MS0 gives MnP-type PtGe (110) in Pnma (9.4 Å thin film) (remark: doubtful: it includes the strain energy of another functional's geometry) a surface energy γ of 1.43 J m⁻².
PET-OMAD-S (machine-learned potential) gives ZrTiN (010) in Pmmn (10.3 Å thin film) a surface energy γ of 1.70 J m⁻².
hybrid DFT (HSE06) predicts that KCd<sub>2</sub>F<sub>5</sub> (100) in Immm (3.5 Å thin film) has a surface energy γ of 0.26 J m⁻².
PET-MAD-S 1.6 (machine-learned potential) gives Cs<sub>2</sub>NbBr<sub>2</sub>I<sub>4</sub> (110) in C2/m (13.6 Å thin film) a surface energy γ of 0.11 J m⁻².
DFT-PBEsol gives the (100) surface of HfO2 in P42/nmc (7.1 Å film) (remark: doubtful: the cells may differ in a second way, such as a distortion that only some of them made, so their differences needn't come from the stated change) a surface energy γ of 1.20 J m⁻².
rVV10+SOC predicts that Pt<sub>2</sub>Au (0001) in P-3m1 (13.9 Å thin film) has a surface energy γ of 1.66 J m⁻².
sX-LDA predicts that GaInAs<sub>2</sub> (110) in Pmc2<sub>1</sub> (7.2 Å thin film) (remark: doubtful: it includes the strain energy of another functional's geometry) has a surface energy γ of 0.60 J m⁻².
hybrid DFT (HSE06) predicts that AgGeSiP<sub>3</sub> (010) in Cm (7.5 Å thin film) (remark: doubtful: it includes the strain energy of another functional's geometry) has a surface energy γ of 0.65 J m⁻².
DFT (LDA) predicts that TaCoNi (100) in I4mm (6.2 Å thin film) (remark: doubtful: it includes the strain energy of another functional's geometry) has a surface energy γ of 3.40 J m⁻².
DFT-PBEsol predicts that YSc<sub>2</sub>N<sub>3</sub> (100) in P4/nmm (6.5 Å thin film) has a surface energy γ of 2.32 J m⁻².
DFT-PBEsol predicts that Na<sub>3</sub>VBr<sub>6</sub> (100) in C2 (10.1 Å thin film) (remark: doubtful: the cells may differ in a second way, such as a distortion that only some of them made, so their differences needn't come from the stated change) has a surface energy γ of 0.13 J m⁻².
MS1 predicts that the (100) surface of Be2HgZn3S6 in C2 (16.7 Å film) (remark: doubtful: it includes the strain energy of another functional's geometry) has a surface energy γ of 0.47 J m⁻².
DFT (r2SCAN) predicts that Ru<sub>2</sub>Ni (001) in Cmcm (10.5 Å thin film) has a surface energy γ of 2.54 J m⁻².
HSEsol gives the (10-11) surface of Ta6V7 in R-3m (12.8 Å film) (remark: doubtful: it includes the strain energy of another functional's geometry) a surface energy γ of 3.14 J m⁻².
DFT-PBEsol gives CaPt<sub>2</sub>GaSn (101) in P4/nmm (7.9 Å thin film) a surface energy γ of 0.98 J m⁻².
r²SCAN+SOC predicts that the (11-20) surface of LaPd2Ga in P63/mmc (11.0 Å film) (remark: doubtful: it includes the strain energy of another functional's geometry) has a surface energy γ of 1.15 J m⁻².
EAM (force field) predicts that Co<sub>3</sub>Pd<sub>2</sub>Ni<sub>3</sub> (11-20) in R3m (3.8 Å thin film) has a surface energy γ of 1.98 J m⁻².
DFT-PBEsol predicts that the (010) surface of CdZnSeTe in Cc (17.2 Å film) has a surface energy γ of 0.33 J m⁻².
r²SCAN+rVV10 predicts that FeNi<sub>5</sub> (110) in P4/mmm (5.2 Å thin film) has a surface energy γ of 2.86 J m⁻².
hybrid DFT (HSE06) gives the (11-20) surface of ZrTiB4 in P6/mmm (7.7 Å film) (remark: doubtful: it includes the strain energy of another functional's geometry) a surface energy γ of 4.01 J m⁻².
r²SCAN+SOC predicts that TiPd<sub>4</sub>Al<sub>3</sub> (11-20) in R-3m (6.5 Å thin film) (remark: doubtful: it includes the strain energy of another functional's geometry) has a surface energy γ of 1.41 J m⁻².
DFT (r2SCAN) gives the (100) surface of AlBP2 in Pmn21 (8.6 Å film) a surface energy γ of 0.65 J m⁻².
vdW-DF2 gives TiVO<sub>4</sub> (110) in Pmma (7.9 Å thin film) (remark: doubtful: it includes the strain energy of another functional's geometry) a surface energy γ of 1.06 J m⁻².
r²SCAN+rVV10 gives the (001) surface of K2NiF4 in I4/mmm (13.0 Å film) (remark: not the ground state) a surface energy γ of 0.30 J m⁻².